an antiparallel bilayer of HfSe2 in AbC AcB stacking, under a vertical pressure of 8 GPa, sites lettered from the bottom, anions in capitals / rev-vdW-DF2 (remark: not checked against measurements) / valence band maximum relative to the vacuum above -5.602 eV / conduction band minimum relative to the vacuum above -5.157 eV
single-layer HfSe₂ stacked on polar single-layer In₂S₃ with the α-In₂Se₃ structure, commensurate 1×1 on 1×1 cell with the polar layer strained, its dipole moment away from HfSe₂, contact on its octahedrally coordinated side / r2SCAN+rVV10 (remark: not checked against measurements) / valence band maximum relative to the vacuum above (at Γ) -5.912 eV / share of the valence band maximum on layer 1 from the bottom 0.00 % / share of the valence band maximum on layer 2 from the bottom 100 % / conduction band minimum relative to the vacuum above (at Γ) -5.458 eV / share of the conduction band minimum on layer 1 from the bottom 96 % / share of the conduction band minimum on layer 2 from the bottom 4 %
5-layer stack of MoS2 in AbA BcB CaC AcA CaC stacking, stacking notation starts at the bottom, capitals mark anions / rev-vdW-DF2 with spin-orbit coupling (remark: not checked against measurements) / valence band maximum relative to the vacuum above (at Γ) -5.554 eV / share of the valence band maximum on layer 1 from the bottom 3 % / share of the valence band maximum on layer 2 from the bottom 20 % / share of the valence band maximum on layer 3 from the bottom 40 % / share of the valence band maximum on layer 4 from the bottom 30 % / share of the valence band maximum on layer 5 from the bottom 7 %
3L MoSe₂/WSe₂/MoSe₂ (AbA BcB CaC, bottom → top), bottom-up stacking notation, uppercase anions, strained into a commensurate 1×1 cell / rev-vdW-DF2 with spin-orbit coupling (remark: not checked against measurements) / valence band maximum relative to the vacuum above (at K) -5.190 eV / share of the valence band maximum on layer 1 from the bottom 1 % / share of the valence band maximum on layer 2 from the bottom 99 % / share of the valence band maximum on layer 3 from the bottom 0.00 % / conduction band minimum relative to the vacuum above (at 0.56 of the way from Γ to K) -4.253 eV / share of the conduction band minimum on layer 1 from the bottom 48 %
7-layer stack of H-MoTe2 in AbA BcB CaC AbA BcB CaC AbA stacking, stacking notation starts at the bottom, capitals mark anions / HSE06 on r2SCAN+rVV10 geometries (remark: not checked against measurements) / valence band maximum relative to the vacuum above (at K) -5.207 eV / share of the valence band maximum on layer 1 from the bottom 0.00 % / share of the valence band maximum on layer 2 from the bottom 0.00 % / share of the valence band maximum on layer 3 from the bottom 0.00 % / share of the valence band maximum on layer 4 from the bottom 0.00 % / share of the valence band maximum on layer 5 from the bottom 0.00 %
a bilayer of WSSe (S-W-Se from the bottom) on MoSe2 in AbA CbC stacking, sites lettered from the bottom, anions in capitals, strained to a common lattice / rev-vdW-DF2 (remark: not checked against measurements) / valence band maximum relative to the vacuum above -4.773 eV / conduction band minimum relative to the vacuum above -3.674 eV
5-layer stack of WSe2 in AbA BcB CaC AcA CbC stacking, stacking notation starts at the bottom, capitals mark anions / rev-vdW-DF2 (remark: not checked against measurements) / valence band maximum relative to the vacuum above -5.151 eV / conduction band minimum relative to the vacuum above -4.111 eV
antiparallel bilayer of CdI2-type PbCl2 on InSe in AbbA BaC stacking, bottom-up stacking notation, uppercase anions, strained into a commensurate 1×1 cell / rev-vdW-DF2 (remark: not checked against measurements) / valence band maximum relative to the vacuum above -6.020 eV / conduction band minimum relative to the vacuum above -4.787 eV
Ga₂S₃ analogue of monolayer α-In₂Se₃, subjected to +1% biaxial strain, after structural optimization of a polar input geometry, tetracoordinate metal beneath hexacoordinate metal / r2SCAN meta-GGA (remark: not checked against measurements) / valence band maximum relative to the vacuum above -7.215 eV / conduction band minimum relative to the vacuum above -5.078 eV
bilayer SnSe₂ stacked AbC AcB with one layer rotated in plane by 180°, under +2% biaxial strain, stacking listed bottom to top, anions in uppercase / rev-vdW-DF2 with spin-orbit coupling (remark: not checked against measurements) / valence band maximum relative to the vacuum above (at 0.41 of the way from Γ to K) -6.131 eV / share of the valence band maximum on layer 1 from the bottom 51 % / share of the valence band maximum on layer 2 from the bottom 49 % / conduction band minimum relative to the vacuum above (at M) -5.593 eV / share of the conduction band minimum on layer 1 from the bottom 32 % / share of the conduction band minimum on layer 2 from the bottom 68 %
4-layer stack of InSe in AbbA BaaB AccA CaaC stacking, stacking notation starts at the bottom, capitals mark anions / HSE06 on r2SCAN+rVV10 geometries (remark: not checked against measurements) / valence band maximum relative to the vacuum above (at 0.11 of the way from Γ to K) -5.942 eV / share of the valence band maximum on layer 1 from the bottom 14 % / share of the valence band maximum on layer 2 from the bottom 36 % / share of the valence band maximum on layer 3 from the bottom 35 % / share of the valence band maximum on layer 4 from the bottom 14 % / conduction band minimum relative to the vacuum above (at Γ) -4.422 eV
NbOI₂-type monolayer NbOI₂, at +2% strain along the metal-oxygen chain axis with the other axis held, relaxed from a polar start / r2SCAN+rVV10 (remark: not checked against measurements) / valence band maximum relative to the vacuum above (at X) -5.540 eV / conduction band minimum relative to the vacuum above (at Y) -4.258 eV
stack of α-In2Se3-type In2S3 (fourfold side up), α-In2Se3-type In2S3 (fourfold side down) and α-In2Se3-type In2S3 (fourfold side down) (bottom to top) in AcBbA BaAcB AbBcA stacking, stacking notation starts at the bottom, capitals mark anions / rev-vdW-DF2 (remark: not checked against measurements; rough, as the gap is nearly or fully closed) / valence band maximum relative to the vacuum above -7.190 eV / conduction band minimum relative to the vacuum above -7.237 eV
single-layer Bi₂Se₃ on top of polar single-layer α-In₂Se₃, commensurate 1×1 on 1×1 cell with the polar layer strained, its dipole moment away from Bi₂Se₃, contact on its octahedrally coordinated side / optB86b-vdW (remark: not checked against measurements) / valence band maximum relative to the vacuum above -6.011 eV / conduction band minimum relative to the vacuum above -5.577 eV
polar AbA BcB configuration of parallel bilayer WS₂, under -1% biaxial strain, stacking listed bottom to top, anions in uppercase / r2SCAN+rVV10 (remark: not checked against measurements) / valence band maximum relative to the vacuum above (at Γ) -5.632 eV / share of the valence band maximum on layer 1 from the bottom 47 % / share of the valence band maximum on layer 2 from the bottom 53 % / conduction band minimum relative to the vacuum above (at 0.53 of the way from Γ to K) -3.964 eV / share of the conduction band minimum on layer 1 from the bottom 59 % / share of the conduction band minimum on layer 2 from the bottom 41 %
monolayer SnTe in the SnS structure, relaxed from an initially polar configuration at a biaxial strain of -1% / PBEsol with spin-orbit coupling (remark: not checked against measurements; it has no polar well) / valence band maximum relative to the vacuum above (at 0.80 of the way from Γ to Y) -3.821 eV / conduction band minimum relative to the vacuum above (at 0.80 of the way from Γ to X) -3.459 eV
monolayer α-In₂Se₃, subjected to +4% biaxial strain, after structural optimization of a polar input geometry, tetracoordinate metal beneath hexacoordinate metal / DFT (PBEsol) (remark: not checked against measurements) / valence band maximum relative to the vacuum above -6.515 eV / conduction band minimum relative to the vacuum above -5.881 eV
an antiparallel bilayer of GaSe in AbbA BaaB stacking, sites lettered from the bottom, anions in capitals / optB86b-vdW (remark: not checked against measurements) / valence band maximum relative to the vacuum above -5.654 eV / conduction band minimum relative to the vacuum above -4.179 eV
5-layer stack of BN in Ab Bc Ca Ac Cb stacking, stacking notation starts at the bottom, capitals mark anions / HSE06 on r2SCAN+rVV10 geometries (remark: not checked against measurements) / valence band maximum relative to the vacuum above (at K) -6.277 eV / share of the valence band maximum on layer 1 from the bottom 100 % / share of the valence band maximum on layer 2 from the bottom 0.00 % / share of the valence band maximum on layer 3 from the bottom 0.00 % / share of the valence band maximum on layer 4 from the bottom 0.00 % / share of the valence band maximum on layer 5 from the bottom 0.00 %
van der Waals stack of 3 MoSe₂ monolayers in an AbA–BaB–AbA arrangement, stacking notation starts at the bottom, capitals mark anions / r2SCAN+rVV10 (remark: not checked against measurements) / valence band maximum relative to the vacuum above (at Γ) -5.287 eV / share of the valence band maximum on layer 1 from the bottom 20 % / share of the valence band maximum on layer 2 from the bottom 59 % / share of the valence band maximum on layer 3 from the bottom 20 % / conduction band minimum relative to the vacuum above (at 0.56 of the way from Γ to K) -4.102 eV / share of the conduction band minimum on layer 1 from the bottom 25 %
anti-aligned ZrS₂-on-GaSe bilayer in the AbbA BaC registry, bottom-up stacking notation, uppercase anions, strained into a commensurate 1×1 cell / rev-vdW-DF2 with spin-orbit coupling (remark: not checked against measurements) / valence band maximum relative to the vacuum above (at 0.14 of the way from Γ to K) -6.007 eV / share of the valence band maximum on layer 1 from the bottom 89 % / share of the valence band maximum on layer 2 from the bottom 11 % / conduction band minimum relative to the vacuum above (at M) -5.419 eV / share of the conduction band minimum on layer 1 from the bottom 1 % / share of the conduction band minimum on layer 2 from the bottom 99 %
bilayer PtS₂ stacked AbC AcB with one layer rotated in plane by 180°, out-of-plane pressure of 4 GPa, stacking labeled bottom to top, anions in uppercase / HSE06 on r2SCAN+rVV10 geometries (remark: not checked against measurements) / valence band maximum relative to the vacuum above (at 0.23 of the way from Γ to K) -6.105 eV / share of the valence band maximum on layer 1 from the bottom 54 % / share of the valence band maximum on layer 2 from the bottom 46 % / conduction band minimum relative to the vacuum above (at 0.50 of the way from Γ to M) -4.452 eV / share of the conduction band minimum on layer 1 from the bottom 40 % / share of the conduction band minimum on layer 2 from the bottom 60 %
SeWS/SWSe bilayer of Janus WSSe in the AbA BcB configuration, stacking notation starts at the bottom, capitals mark anions / DFT-LDA (remark: not checked against measurements) / valence band maximum relative to the vacuum above -4.715 eV / conduction band minimum relative to the vacuum above -3.736 eV
5-layer stack of GaS in AbbA BccB AbbA BccB AbbA stacking, stacking notation starts at the bottom, capitals mark anions / rev-vdW-DF2 (remark: not checked against measurements) / valence band maximum relative to the vacuum above -5.864 eV / conduction band minimum relative to the vacuum above -4.182 eV
single-layer BN stacked on polar single-layer In₂Te₃ with the α-In₂Se₃ structure, √3×√3 on 1×1 cells, rotated by 30°, the polar layer strained to fit, the polar layer's dipole away from BN, which lies on its sixfold side / r2SCAN+rVV10 (remark: not checked against measurements) / valence band maximum relative to the vacuum above (at 0.29 of the way from Γ to M in the supercell's folded zone) -5.609 eV / share of the valence band maximum on layer 1 from the bottom 99 % / share of the valence band maximum on layer 2 from the bottom 1 % / conduction band minimum relative to the vacuum above (at M in the supercell's folded zone) -4.613 eV / share of the conduction band minimum on layer 1 from the bottom 100 % / share of the conduction band minimum on layer 2 from the bottom 0.00 %
monolayer NbOBr₂ in the NbOI₂ structure, at -2% strain along the halogen-bridged axis with the other axis held, relaxed from a polar start / HSE06 on r2SCAN+rVV10 geometries (remark: not checked against measurements) / valence band maximum relative to the vacuum above (at 0.58 of the way from X to S) -6.473 eV / conduction band minimum relative to the vacuum above (at Y) -4.590 eV
an SnS-type monolayer of GeS, at -1% biaxial strain, relaxed from a polar start / DFT (PBEsol) (remark: not checked against measurements) / valence band maximum relative to the vacuum above -4.441 eV / conduction band minimum relative to the vacuum above -3.363 eV
bilayer SnS₂ at 0° twist with the stacking sequence AbC AbC, stacking notation starts at the bottom, capitals mark anions / rev-vdW-DF2 (remark: not checked against measurements) / valence band maximum relative to the vacuum above -6.901 eV / conduction band minimum relative to the vacuum above -5.493 eV
monolayer GeSe in the SnS structure, with +4% strain applied along armchair at constant zigzag lattice parameter, initialized polar and then relaxed / r2SCAN meta-GGA (remark: not checked against measurements) / valence band maximum relative to the vacuum above -5.288 eV / conduction band minimum relative to the vacuum above -3.329 eV
bilayer of GaSe-type In2SSe (Se-In-In-S from the bottom) on InSe in AbbA BccB stacking, bottom-up stacking notation, uppercase anions, strained into a commensurate 1×1 cell / HSE06 on r2SCAN+rVV10 geometries (remark: not checked against measurements) / valence band maximum relative to the vacuum above (at 0.19 of the way from Γ to K) -6.415 eV / share of the valence band maximum on layer 1 from the bottom 50 % / share of the valence band maximum on layer 2 from the bottom 50 % / conduction band minimum relative to the vacuum above (at Γ) -4.479 eV / share of the conduction band minimum on layer 1 from the bottom 34 % / share of the conduction band minimum on layer 2 from the bottom 66 %
bilayer PtSe₂ stacked AbC AcB with one layer rotated in plane by 180°, out-of-plane pressure of 1 GPa, stacking labeled bottom to top, anions in uppercase / rev-vdW-DF2 (remark: not checked against measurements) / valence band maximum relative to the vacuum above -5.158 eV / conduction band minimum relative to the vacuum above -4.731 eV
stack of MoS2, MoS2 and WS2 (bottom to top) in AbA BcB CbC stacking, bottom-up stacking notation, uppercase anions, strained into a commensurate 1×1 cell / rev-vdW-DF2 with spin-orbit coupling (remark: not checked against measurements) / valence band maximum relative to the vacuum above (at Γ) -5.543 eV / share of the valence band maximum on layer 1 from the bottom 14 % / share of the valence band maximum on layer 2 from the bottom 55 % / share of the valence band maximum on layer 3 from the bottom 31 % / conduction band minimum relative to the vacuum above (at 0.53 of the way from Γ to K) -4.494 eV / share of the conduction band minimum on layer 1 from the bottom 50 %